DFT results

Task: estimate the r2SCAN+rVV10 result for a rearranged form of amorphous Si3N4 with F and NH, after replacing 0.9 N per nm² by 3 F each (1.16 nm² surface cell) (remark: one patch of a glass that a learned potential made).
Answer: mean Bader charge (added F bonded to 1 Si) -0.88 e and mean F-Si bond length (added F bonded to 1 Si) 1.591 Å

Task: estimate the r2SCAN+rVV10 result for fluorinated monoclinic HfO2(001), with 7.6 bridging F per nm², after adsorbing 1.9 HF per nm² (1.05 nm² cell) (remark: the starting surface has a lower form).
Answer: mean Bader charge (added H bonded to 1 O) 0.66 e and mean H-O bond length (added H bonded to 1 O) 0.972 Å

Q: What does r2SCAN+rVV10 give for initially bare GaAs(110), after adsorbing 2.2 HF per nm² (1.35 nm² cell)?
A: The mean Bader charge (added H bonded to 1 As) is -0.16 e and the mean H-As bond length (added H bonded to 1 As) is 1.506 Å.

Q: What does r2SCAN+rVV10 give for F adsorbed on clean Al(110), coverage 2.2 nm⁻² (0.90 nm² surface cell)?
A: The mean Bader charge (added F bonded to 1 Al) is -0.91 e and the mean F-Al bond length (added F bonded to 1 Al) is 1.664 Å.

Task: estimate the r2SCAN+rVV10 result for a rearranged model of OH-containing a-SiO2 with HF adsorbed at an areal density of 4.1 nm⁻² (1.45 nm² surface cell) (remark: a rebuilt layer, which a real surface needn't reach; one patch of a glass that a learned potential made).
Answer: mean Bader charge (added F bonded to 1 Si) -0.86 e and mean F-Si bond length (added F bonded to 1 Si) 1.579 Å

Q: What does r2SCAN+rVV10 give for (2×1)-reconstructed Si(100) with one H on every dimer atom after H→I exchange of 1.7 per nm² (1.18 nm² surface cell)?
A: The mean Bader charge (added I bonded to 1 Si) is -0.56 e and the mean I-Si bond length (added I bonded to 1 Si) is 2.478 Å.

Q: What does r2SCAN+rVV10 give for InP(110) slab, initially bare, with F surface coverage of 1.4 atoms per square nanometre (1.47 nm² surface cell)?
A: The mean Bader charge (added F bonded to 1 P) is -0.82 e and the mean F-P bond length (added F bonded to 1 P) is 1.620 Å.

Task: estimate the r2SCAN+rVV10 result for hydroxyl-terminated cubic bixbyite In2O3(111) carrying 3.4 bridging OH groups per nm², after 0.6 OH groups per nm² were each replaced by one Cl (1.78 nm² surface cell).
Answer: mean Bader charge (added Cl bonded to 2 In) -0.69 e and mean Cl-In bond length (added Cl bonded to 2 In) 2.711 Å

Task: estimate the r2SCAN+rVV10 result for the (-111) surface of monoclinic ZrO2, bare at first, then loaded with 6.8 HCl per nm² (1.33 nm² surface cell) (remark: a rebuilt layer, which a real surface needn't reach).
Answer: mean Bader charge (added Cl bonded to 1 Zr) -0.67 e and mean Cl-Zr bond length (added Cl bonded to 1 Zr) 2.558 Å

Task: estimate the r2SCAN+rVV10 result for a rearranged form of hydroxylated hexagonal La2O3(0001), with OH, after adsorbing 3.3 HCl per nm² (1.20 nm² cell) (remark: a rebuilt layer, which a real surface needn't reach).
Answer: mean Bader charge (added H bonded to 1 La and 1 O) 0.59 e, mean H-La bond length (added H bonded to 1 La and 1 O) 2.589 Å and mean H-O bond length (added H bonded to 1 La and 1 O) 0.999 Å

Q: What does r2SCAN+rVV10 give for initially bare Mo(110), after adsorbing 7.2 N per nm² (0.84 nm² cell)?
A: The mean Bader charge (added N bonded to 3 Mo) is -1.26 e and the mean N-Mo bond length (added N bonded to 3 Mo) is 1.956 Å.

Task: estimate the r2SCAN+rVV10 result for initially bare Si0.5Ge0.5(100), with buckled dimers (p(2×2)), after adsorbing 3.3 HF per nm² (1.23 nm² surface cell) (remark: one random arrangement of the alloy).
Answer: mean Bader charge (added F bonded to 1 Si) -0.88 e and mean F-Si bond length (added F bonded to 1 Si) 1.609 Å

Q: What does r2SCAN+rVV10 give for RuAl(110) slab, initially bare, with Cl surface coverage of 4.0 atoms per square nanometre (1.00 nm² surface cell) (remark: r2SCAN+rVV10's magnetism here may be an artefact)?
A: The mean Bader charge (added Cl bonded to 1 Al and 2 Ru) is -0.67 e, the mean Cl-Ru bond length (added Cl bonded to 1 Al and 2 Ru) is 2.509 Å and the mean Cl-Al bond length (added Cl bonded to 1 Al and 2 Ru) is 2.365 Å.

Task: estimate the r2SCAN+rVV10 result for a reconstructed, F-bearing fluorinated wurtzite ZnO(10-10) surface with 1.5 HF/nm² adsorbed (1.34 nm² surface cell) (remark: a rebuilt layer, which a real surface needn't reach).
Answer: mean Bader charge (added F bonded to 2 Zn) -0.74 e and mean F-Zn bond length (added F bonded to 2 Zn) 1.918 Å

Q: What does r2SCAN+rVV10 give for H adsorbed on clean Cu(110), coverage 5.6 nm⁻² (0.72 nm² surface cell)?
A: The mean Bader charge (added H bonded to 3 Cu) is -0.30 e and the mean H-Cu bond length (added H bonded to 3 Cu) is 1.731 Å.

Q: What does r2SCAN+rVV10 give for initially bare Ru(10-10), after adsorbing 26.2 O per nm² (0.92 nm² cell) (remark: a rebuilt layer, which a real surface needn't reach; r2SCAN+rVV10's magnetism here may be an artefact)?
A: The mean Bader charge (added O bonded to 3 Ru) is -0.88 e and the mean O-Ru bond length (added O bonded to 3 Ru) is 2.013 Å.